- (1̄11) surface of monoclinic ZrO₂, originally clean, then F-substituted (O replaced by 2 F, 0.8 per nm²), recoil ejection of ZrF from the surface, ZrF (bridging ligands included) given a 21.11 eV kick normal to and out of the surface, 5 Zr-O, 1 Zr-F and 1 F-Zr bonds to the surface, Zr lying 1.15 Å below the top atom, 1.33 nm² lateral cell, 0 K, one MD run: r2SCAN molecular dynamics (remark: may be off, as the trajectory didn't conserve energy well) angle of its flight from the normal (as the ZrF2O comes clear) 54 degrees, kinetic energy of its lateral motion (as the ZrF2O comes clear) 1.09 eV, kinetic energy of its rotation and vibration (as the ZrF2O comes clear) 2.77 eV, kinetic energy of the slab (as the ZrF2O comes clear) 3.52 eV, largest displacement in the slab (as the ZrF2O comes clear) 1.31 Å
- bare wurtzite ZnO(101̄0) after O → 2 F substitution at 6.0 nm⁻², recoil ejection of ZnF from the surface, ZnF (bridging ligands included) given a 12.09 eV kick normal to and out of the surface, 1 Zn-O, 2 Zn-F and 1 F-Zn bonds to the surface, Zn lying 0.75 Å below the top atom, 1.34 nm² lateral cell, 0 K, one MD run: r2SCAN molecular dynamics (remark: may be off, as the trajectory didn't conserve energy well) angle of its flight from the normal (as the ZnF2 comes clear) 25 degrees, kinetic energy of its lateral motion (as the ZnF2 comes clear) 0.24 eV, kinetic energy of its rotation and vibration (as the ZnF2 comes clear) 0.46 eV, kinetic energy of the slab (as the ZnF2 comes clear) 2.31 eV, largest displacement in the slab (as the ZnF2 comes clear) 4.19 Å